According to r2SCAN+rVV10 fit to orders, Monte Carlo, Ag2FeGaTe4 (space group P-4m2) (transition: Néel) has a Néel temperature by the fit to orders of 434 K.
According to GGA-PBE, Ba3La2Ge3 (barium lanthanum germanide) (space group P63/mcm, hexagonal) has a volume of 35.3 Å³ per atom.
When CdSiP2 (I-42d) is measured, the formation enthalpy is -108.8 kJ/mol. According to r2SCAN+rVV10, CdSiP2 (space group Pna21, orthorhombic) has a formation energy of -0.28 eV per atom.
At the r²SCAN level, Ba2ScF7 (barium scandium fluoride) (space group Immm, orthorhombic) shows an electronic permittivity of 2.61, a lowest optical vibration of 84 cm⁻¹ and a top vibration frequency of 457 cm⁻¹.
At the r2SCAN+rVV10 level, orthorhombic CsAlH4 shows a calculated band gap of 5.39 eV.
At the r²SCAN level, KTaSiO5 (space group Imm2) (no spin) shows a density of 4.92 g/cm³ and a cohesive energy of 6.40 eV/atom.
At the GGA-PBEsol level, the Mg-Rh-Sn compound MgRh2Sn (space group Fm-3m, cubic) shows a net magnetic moment of 0.00 μB per atom.
According to r2SCAN+rVV10, CaAgBr3 (calcium silver bromide) (space group R3c, rhombohedral) has a net magnetic moment of 0.00 μB per atom.